BEEF-vdW on rescaled rev-vdW-DF2 geometries run on layer of F adatoms on Cu(100), F coverage of 5.1 atoms/nm² (remark: the same calculation in rev-vdW-DF2 missed its lab check on pure metals) finished: mean adsorption energy per adsorbed F atom with respect to gaseous HF minus 0.5 H2, negative = exothermic = -0.33 eV